Computed values

r²SCAN molecular dynamics predicts that the recoil ejection of F from the surface of initially bare Ge(100), with buckled dimers (p(2×2)), then modified (added F: 1.6 per nm²) (kick along the outward normal to the F atom, which has 1 F-Ge bond to the surface and is outermost, 1.28 nm² cell at 0 K, one trajectory after a recoil of 5.173 eV) has a height of the F atom above its initial position at 7.8 fs of 0.53 Å, a height of the F atom above its initial position at 17.3 fs of 1.06 Å, a height of the F atom above its initial position at 27.1 fs of 1.50 Å, a height of the F atom above its initial position at 41.23 fs of 2.03 Å and a height of the F atom above its initial position at 57.56 fs of 2.55 Å.

r²SCAN molecular dynamics predicts that the recoil ejection of F from the surface of hydroxylated α-Al2O3(0001), with 15.3 bridging OH per nm², then modified (added HF: 0.7 per nm²) (kick along the outward normal to the F atom, which has 2 F-Al bonds to the surface and lies 3.22 Å below the highest atom, 1.37 nm² cell at 0 K, one trajectory after a recoil of 9.583 eV) has a height of the F atom above its initial position at 5.55 fs of 0.54 Å, a height of the F atom above its initial position at 11.52 fs of 1.07 Å, a height of the F atom above its initial position at 16.9 fs of 1.52 Å, a height of the F atom above its initial position at 23.86 fs of 2.06 Å, a height of the F atom above its initial position at 30.07 fs of 2.50 Å and a height of the F atom above its initial position at 37.98 fs of 3.04 Å.

r²SCAN molecular dynamics predicts that the recoil ejection of F from the surface of fluorinated bixbyite In2O3(111) (3.4 bridging F nm⁻²) (kick 25° from the outward normal at a random open azimuth to the F atom, which has 2 F-In bonds to the surface and is outermost, 1.78 nm² cell at 0 K, one trajectory after a recoil of 6.572 eV) has a height of the F atom above its initial position at 7.82 fs of 0.57 Å, a height of the F atom above its initial position at 15.06 fs of 1.04 Å, a height of the F atom above its initial position at 24.56 fs of 1.55 Å, a height of the F atom above its initial position at 35.47 fs of 2.03 Å, a height of the F atom above its initial position at 49.54 fs of 2.55 Å and a height of the F atom above its initial position at 64.84 fs of 3.03 Å.